First-principles data

| Formula | Symmetry | Method | Result |
|---|---|---|---|
| TlBeBr₃ | C2/m | r2SCAN+rVV10 | hole effective mass along [010] 1.3 m0; hole effective mass at 20° from the normal to the bc plane 2.2 m0; effective hole mass along a direction tilted 20° from the c axis 5.2 m0 |
| C12H14Cl2N2Pd | P-1 | r2SCAN+rVV10 | mh* at 10° from [101] 46 m0 |
| Cs2KScAs2 | Ibam | r2SCAN+rVV10 | c-axis hole mass mh,c 0.45 m0; effective mass of holes in the a direction 1.4 m0; hole effective mass along [010] 36 m0 |
| RbAgCu2Cl4 | I222 | r2SCAN+rVV10 | hole effective mass along [010] 1.1 m0; c-axis hole mass mh,c 1.9 m0; effective mass of holes in the a direction 1.9 m0 |
| Cu₂MgSiSe₄ | I4̄2m | r2SCAN | basal-plane hole effective mass 0.87 m0; c-axis hole mass mh,c 1.0 m0 |
| BiSnF5 | C2/c | r2SCAN | hole effective mass at 12° from the normal to the bc plane 0.61 m0; hole effective mass along [010] 2.5 m0; effective hole mass along a direction tilted 12° from the c axis 3.9 m0 |
| MnSnO₃ | C2/c | r2SCAN+U | hole effective mass mh* at 2° from [100] 2.4 m0; hole effective mass along [010] 3.8 m0; hole effective mass mh* at 2° from the (001) normal 22 m0 |
| K₂Se₅S₄ | P1 | r2SCAN+rVV10 | effective mass of holes at 16° to the b-axis 2.4 m0; mh* at 4° from [111̄] 4.7 m0; hole effective mass at 25° from the normal to the bc plane 38 m0 |
| Li2CrVO4 | C2/m | r2SCAN+U | c-axis hole mass mh,c 2.1 m0; hole effective mass along [010] 2.7 m0; hole effective mass perpendicular to the bc plane 18 m0 |
| FeIn₂Se₄ | I4̄ | r2SCAN+rVV10 | basal-plane hole effective mass 3.5 m0; c-axis hole mass mh,c 31 m0 |
| BaCuCl₃ | P2₁/c | r2SCAN+rVV10 | hole effective mass along [010] 8.6 m0; effective hole mass along a direction tilted 15° from the c axis 13 m0; hole effective mass at 15° from the normal to the bc plane 26 m0 |
| Ca2CrTaO6 | P21/c | r2SCAN+U | hole effective mass along [010] 2.7 m0; effective mass of holes in the a direction 2.7 m0 |